Computed values

SnCuHg<sub>2</sub> in Fm-3m, cubic by DFT (PBE) -> DOS near E<sub>F</sub> (about ±0.2 eV) 0.481 states/eV per atom, Fermi-surface average of v<sub>F</sub> 11.30 10⁵ m/s, elastic constant C<sub>11</sub> 46.88 GPa, elastic constant C<sub>12</sub> 55.75 GPa, elastic constant C<sub>44</sub> -14.68 GPa, direction-averaged Drude plasma frequency 8.871 eV